DFT results

r2SCAN shifted to the HSE06 gap+SOC run on K₂FrI₃ (space group P3̄m1, No. 164) finished: absorption threshold for vertical transitions at α = 1 μm⁻¹ = 4.41 eV, calculated optical absorption onset relative to Eg = 0.04 eV, absorption threshold for vertical transitions at α = 10 μm⁻¹ = 5.30 eV, α_dir(589 nm) = 0.00 per μm, ideal PCE at 0.5 μm absorber thickness (direct transitions only) = 0.0 %
r2SCAN run on AgPd₅Ni₄ (space group P4/mmm, No. 123) finished: calculated bandgap energy = 0.0 eV
r2SCAN+rVV10 run on NaBa4Sb3O (space group I4/mcm) finished: mean atomic volume = 35 Å³/atom
r2SCAN run on SnPtPdSc (space group F4̄3m, No. 216) finished: mean atomic volume = 18 Å³/atom
r2SCAN+U run on Co₄MgO₈ (space group C2/m, No. 12) finished: hole mass 13° off the bc-plane normal = 1.7 mₑ, mh* (13° from c) = 3.4 mₑ, mh* along b = 5.0 mₑ
r2SCAN run on Au₂LaGeSi (space group I4mm, No. 107) finished: bulk modulus K = 107 GPa
r2SCAN run on CdBa₂TeO₆ (space group R3̄, No. 148) finished: principal component of the electric field gradient at the tellurium site = 0.076 ×10²¹ V/m², EFG asymmetry parameter η at the Te site = 0.00, principal component of the electric field gradient at the oxygen site = 12.2 ×10²¹ V/m², EFG asymmetry parameter η at the O site = 0.00, magnitude of the O quadrupole coupling constant = 7.54 MHz, highest nuclear quadrupole resonance frequency of oxygen = 2.26 MHz
r2SCAN+SOC run on Cu₂Ba₂Te₂S (space group C2/m, No. 12) finished: r²SCAN bandgap including SOC = 0.98 eV
r2SCAN+rVV10 run on Bi₂Cu₂Ba (space group P4/nmm, No. 129) finished: C_abs/V of a small sphere in water (400–700 nm) = 14 μm²/μm³, C_abs/V of a small sphere in water (700–1350 nm) = 9.2 μm²/μm³
r2SCAN+U run on FeBiF₆ (space group R3̄, No. 148) finished: mean atoms-in-molecules (AIM) basin volume for Bi = 17.6 Å³, mean atoms-in-molecules (AIM) basin volume for Fe = 7.2 Å³, mean atoms-in-molecules (AIM) basin volume for F = 16.0 Å³
r2SCAN+U run on CuMg6CoO8 (space group P4/mmm) finished: B/G = 1.50, P-wave velocity VP = 8.66 km/s, transverse wave speed cT = 5.15 km/s, mean acoustic wave velocity = 5.70 km/s, Debye temperature = 805 K, amorphous limit of the lattice thermal conductivity = 2.4 W/(m·K)
r2SCAN run on Au₁₀Mg (space group C2/m, No. 12) finished: ΔHf = -0.2 eV/atom